First-principles data

Compound & Space group & System & Method & Remark & Result & experiment \\
\hline
ScAlO3 & R-3c & - & DFT (PBE) & doubtful: the cell is unstable against strain in DFT & single-crystal elastic constant C11 216.0 GPa; single-crystal elastic constant C12 352.2 GPa; single-crystal elastic constant C13 82.40 GPa; single-crystal elastic constant C33 298.8 GPa; single-crystal elastic constant C44 94.97 GPa & - \\
AlInGaB3N3P3 & P3 & - & BLYP & - & directional harmonic mean hole mass ⟨1/mh*⟩⁻¹ 0.432 m₀ & - \\
MgZnSe2 & #160 & (11-20) face, film thickness 8.1 Å & DFT (PBEsol) & doubtful: it includes the strain energy of another functional's geometry & E_surf 0.43 J/m² & - \\
Al3PAs2 & P3m1 & (11-20) surface, 9.9 Å film & rev-vdW-DF2 & - & calculated energy gap 0.84 eV & - \\
CdSn3O4 & #38 & nanosheet, 2-layer & DFT-LDA & doubtful & VBM depth below vacuum 5.11 eV & - \\
BiI3 & - & sheet & PET-OMat-S (machine-learned potential) & - & formation energy -0.63 eV/atom & - \\
GeBi2Se4 & #160 & nanosheet, 2-layer & rev-vdW-DF2 & - & mean distance to the closest neighbouring atom 2.837 Å; thickness d from the bottommost to the topmost atom 23.83 Å; mean interlayer distance 13.22 Å & - \\
BN & #187 & nanosheet, 3-layer & rVV10 & - & energy of cleavage 0.47 J/m² & - \\
CuO & - & (101) film, about 10 Å thick & RPBE+D3 & - & N(E) within ~0.2 eV of EF 0.619 states/eV per atom & - \\
rocksalt ZrN & #225 & (001) face, film thickness 4.6 Å & DFT (PBEsol) & - & N(E) within ~0.2 eV of EF 0.482 states/eV per atom & - \\
WC-type MoN & - & (11-20) face, film thickness 12.8 Å & DFT-LDA & doubtful: it includes the strain energy of another functional's geometry & E_surf 2.46 J/m² & - \\
VWSi4 & #65 & (010) face, film thickness 11.7 Å & r2SCAN meta-GGA & - & N(E) within ~0.2 eV of EF 0.540 states/eV per atom & - \\
Ni2B & #140 & substitutional copper on the nickel site (Cu_Ni), site fraction 1/16 & DFT (PBEsol) & - & N(E) within ~0.4 eV of EF 0.571 states/eV per atom & - \\
CaMg2I6 & - & nanosheet & HSE06 hybrid DFT & - & VBM depth below vacuum 7.09 eV & - \\
rocksalt RbCl & #225 & (001) face, film thickness 9.8 Å & HSE06 hybrid DFT & - & calculated energy gap 5.96 eV & bulk RbCl (rocksalt, Fm-3m): band gap = 8.2 eV (80 K, direct, Γ15(3/2)-Γ1 interband threshold, optical absorption) \\
SiO2 & #5 & substitutional nitrogen on the oxygen site (N_O) (site 5 of 5), doped with 4.17% nitrogen & SCAN & - & total spin moment ms of the cell 1 Bohr magnetons; largest single-site spin moment (m_max) 0.594 Bohr magnetons & - \\